[DFT-PBEsol] HfZrGe2Si2 (space group C2), same cell size and shape as HfTiGe2Si2: calculated energy band gap = 0.00 eV
[DFT-r2SCAN] Ru11Rh (space group Amm2), biaxial ε∥ = -2.4%, (010) plane: a = 8.328 angstrom, b-axis lattice constant = 2.750 angstrom, lattice parameter c = 13.72 angstrom, ρ_calc = 12.84 g/cm3, mean nearest-neighbor separation = 2.585 angstrom, minimum distance from Rh to its nearest neighbors = 2.603 angstrom
[DFT-PBEsol] Ba3ICl5, sheet: effective mass of electrons = 0.54 m₀
[DFT-PBEsol] MgNiTi2O6 (space group R3), pressurized to 5 GPa: maximum local spin moment = 1.476 μB